Simulation summary

| Crystal | Space group | Case | Functional | Remark | Result |
|---|---|---|---|---|---|
| 3C-gallium phosphide | - | complex formed by a Si dopant on a Ga site and an O dopant on a P site, charge -1, spin 1/2, about C1 symmetry, nucleus: Ga with 4 P at 2.37 to 2.39 Å, 7.09 Å from the atom with the most spin | DD-PBE0 on HSE06 geometries | this charge is never the stable one | spin-up minus spin-down electron count in the atom's Voronoi cell 0.037 electrons |
| m-hafnium oxide | - | complex formed by a W dopant on a Hf site and a Sc dopant on a Hf site, charge +2, spin 1/2, about C1 symmetry, nucleus: O with 3 Hf at 2.04 to 2.18 Å, 2.74 Å from the atom with the most spin | r2SCAN on HSE06 geometries | - | spin-up minus spin-down electron count in the atom's Voronoi cell 0.072 electrons |
| C | Fd-3m | Mg on C's site next to S on C's site, charge +1, spin 1/2, about C3v symmetry, nucleus: C with 3 C at 1.47 to 1.59 Å and 1 Mg at 1.82 Å, with the most spin, mean of 3 alike | r2SCAN on HSE06 geometries | - | spin-up minus spin-down electron count in the atom's Voronoi cell 0.174 electrons |
| 3C-SiC | F-43m | Mg on Si's site, 3C polytype, charge +1, spin 3/2, about Td symmetry, nucleus: Si with 4 C at 1.88 to 1.89 Å, 3.42 Å from the atom with the most spin, mean of 12 alike | r2SCAN on HSE06 geometries | - | spin-up minus spin-down electron count in the atom's Voronoi cell -0.002 electrons |
| diamond cubic Si | Fd-3m | Zn on Si's site next to interstitial Co, charge 0, spin 1/2, about Cs symmetry, nucleus: Si with 4 Si at 2.36 to 2.39 Å and 1 Co at 2.81 Å, 2.81 Å from the atom with the most spin, mean of 2 alike | hybrid DFT (HSE06) | the ground state is unsure; may be spin-contaminated | spin-up minus spin-down electron count in the atom's Voronoi cell -0.008 electrons; s contribution to the site's PAW-sphere spin magnetisation 0.002 electrons; p-orbital spin population in the atom's PAW sphere -0.006 electrons; d-orbital spin population in the atom's PAW sphere 0.002 electrons |
| rutile titanium dioxide | P4₂/mnm, no. 136 | Ru dopant on a Ti site, charge -1, spin 1/2, about D2h symmetry, nucleus: Ti with 6 O at 1.94 to 2.01 Å, 3.57 Å from the atom with the most spin, mean of 4 alike | DD-PBE0 on HSE06 geometries | - | spin-up minus spin-down electron count in the atom's Voronoi cell 0.009 electrons |
| B4 zinc oxide | - | Pd dopant on a Zn site, charge 0, spin 1, about Cs symmetry, nucleus: Pd with 4 O at 2.12 to 2.14 Å, part of the defect and with the most spin | PBEsol on HSE06 geometries | - | spin-up minus spin-down electron count in the atom's Voronoi cell 1.214 electrons |
| hafnon (hafnium silicate) | - | complex formed by H at an interstitial site and a La dopant on a Hf site, charge +2, spin 1, about C1 symmetry, nucleus: Hf with 8 O at 2.03 to 2.30 Å, 2.09 Å from the atom with the most spin | PBEsol on HSE06 geometries | the defect's images may have set the spin's place | spin-up minus spin-down electron count in the atom's Voronoi cell -0.009 electrons |
| zinc-blende gallium arsenide | - | complex formed by a Zn dopant on a Ga site and a Ga antisite on the As site, charge 0, spin 1/2, about Cs symmetry, nucleus: Ga with 3 As at 2.42 to 2.47 Å and 1 Ga at 2.50 Å, 2.5 Å from the atom with the most spin, mean of 2 alike | PBEsol on HSE06 geometries | probably depends on the cell's size | spin-up minus spin-down electron count in the atom's Voronoi cell 0.092 electrons |
| sinoite (disilicon dinitride oxide) | - | complex formed by a B dopant on a Si site and an Al dopant on a Si site, charge -1, spin 1/2, about C1 symmetry, nucleus: Si with 1 O at 1.61 Å and 3 N at 1.74 Å, 4.0 Å from the atom with the most spin | r2SCAN on HSE06 geometries | - | spin-up minus spin-down electron count in the atom's Voronoi cell 0.002 electrons |
| zinc-blende SiGe | F-43m | Zn on Si's site, an ordered alloy, charge -1, spin 1/2, about Cs symmetry, nucleus: Ge with 4 Si at 2.40 to 2.41 Å, 3.89 Å from the atom with the most spin, mean of 2 alike | r2SCAN on HSE06 geometries | probably depends on the cell's size | spin-up minus spin-down electron count in the atom's Voronoi cell 0.028 electrons |
| alpha-Al2O3 | R-3c | Hg on Al's site, charge 0, spin 1/2, about C1 symmetry, nucleus: Hg with 6 O at 2.05 to 2.31 Å, part of the defect, 2.2 Å from the atom with the most spin | DD-PBE0 on HSE06 geometries | - | spin-up minus spin-down electron count in the atom's Voronoi cell 0.251 electrons |
| HZO | Pc, no. 7 | Y dopant on a Zr site, polar orthorhombic phase, Hf and Zr in alternate (001) planes, charge 0, spin 1/2, about C1 symmetry, nucleus: Hf with 7 O at 2.03 to 2.28 Å, 4.53 Å from the atom with the most spin | PBEsol on HSE06 geometries | a lower, rearranged state exists | spin-up minus spin-down electron count in the atom's Voronoi cell 0.000 electrons |
| zinc-blende InP | F-43m | C on P's site next to Cd on In's site, charge -1, spin 1/2, about C3v symmetry, nucleus: In with 4 P at 2.55 to 2.56 Å, 4.68 Å from the atom with the most spin, mean of 3 alike | DD-PBE0 on HSE06 geometries | - | spin-up minus spin-down electron count in the atom's Voronoi cell -0.001 electrons |
| alpha-quartz silica | - | complex formed by Li at an interstitial site and an Al dopant on a Si site, charge +1, spin 1/2, about C1 symmetry, nucleus: Si with 4 O at 1.59 to 1.69 Å, 1.69 Å from the atom with the most spin | r2SCAN on HSE06 geometries | HSE06, which gave the structure, may spread the hole too far | spin-up minus spin-down electron count in the atom's Voronoi cell -0.015 electrons |
| tetragonal rutile tin dioxide | - | complex formed by a Zn dopant on a Sn site and a N dopant on an O site, charge +2, spin 1/2, about C1 symmetry, nucleus: Sn with 6 O at 2.03 to 2.30 Å, 3.34 Å from the atom with the most spin | PBEsol on HSE06 geometries | - | spin-up minus spin-down electron count in the atom's Voronoi cell 0.004 electrons |
| C-type yttrium oxide | - | complex formed by a N dopant on an O site and a Ca dopant on an Y site, charge -1, spin 1/2, on the Y site with 6 O at a mean 2.28 Å, about C1 symmetry, nucleus: Y with 1 N at 2.27 Å and 5 O at 2.27 to 2.33 Å, 2.27 Å from the atom with the most spin | PBEsol on HSE06 geometries | - | spin-up minus spin-down electron count in the atom's Voronoi cell -0.006 electrons |
| β-gallium oxide | C2/m, no. 12 | complex formed by a S dopant on an O site and a N dopant on an O site, charge 0, spin 1/2, on the O site with 3 Ga at a mean 1.91 Å and the O site with 3 Ga at a mean 1.87 Å, about C1 symmetry, nucleus: S with 3 Ga at 2.19 to 2.28 Å, part of the defect, 3.21 Å from the atom with the most spin | hybrid DFT (HSE06) | this charge is never the stable one | spin-up minus spin-down electron count in the atom's Voronoi cell 0.023 electrons; p-orbital spin population in the atom's PAW sphere 0.017 electrons |
| diamond-cubic germanium | - | Cu substitutional, at the measured lattice, charge -1, spin 1, about C3v symmetry, nucleus: Ge with 4 Ge at 2.45 to 2.46 Å, 8.0 Å from the atom with the most spin, mean of 6 alike | PBEsol on HSE06 geometries | the ground state is unsure; probably depends on the cell's size; sensitive to the k-mesh | spin-up minus spin-down electron count in the atom's Voronoi cell 0.016 electrons |
| baddeleyite (zirconia) | - | complex formed by a Ti dopant on a Zr site and a F dopant on an O site, charge 0, spin 1/2, on the O site with 3 Zr at a mean 2.09 Å, about C1 symmetry, nucleus: Ti with 6 O at 2.03 to 2.27 Å and 1 F at 2.14 Å, part of the defect and with the most spin | DD-PBE0 on HSE06 geometries | - | spin-up minus spin-down electron count in the atom's Voronoi cell 0.895 electrons |
| wurtzite aluminum nitride | - | W dopant on an Al site, charge -1, spin 2, about Cs symmetry, nucleus: Al with 4 N at 1.85 to 1.91 Å, 3.07 Å from the atom with the most spin | r2SCAN on HSE06 geometries | sensitive to the k-mesh | spin-up minus spin-down electron count in the atom's Voronoi cell 0.013 electrons |
| beta-silicon nitride | - | Nb dopant on a Si site, charge -1, spin 1, about Cs symmetry, nucleus: Si with 4 N at 1.66 to 1.76 Å, 3.03 Å from the atom with the most spin, mean of 2 alike | r2SCAN on HSE06 geometries | - | spin-up minus spin-down electron count in the atom's Voronoi cell 0.019 electrons |
| wurtzite gallium nitride | - | complex formed by F at an interstitial site and a Li dopant on a Ga site, charge -2, spin 1/2, about Cs symmetry, nucleus: F with 1 Li at 1.76 Å, part of the defect, 2.18 Å from the atom with the most spin | hybrid DFT (HSE06) | - | spin-up minus spin-down electron count in the atom's Voronoi cell 0.082 electrons; s contribution to the site's PAW-sphere spin magnetisation 0.003 electrons; p-orbital spin population in the atom's PAW sphere 0.075 electrons |
| hexagonal lanthanum oxide | P3̄m1, no. 164 | Co dopant on a La site, charge +1, spin 5/2, about C3v symmetry, nucleus: La with 7 O at 2.34 to 2.82 Å, 5.34 Å from the atom with the most spin | hybrid DFT (HSE06) | - | spin-up minus spin-down electron count in the atom's Voronoi cell 0.000 electrons |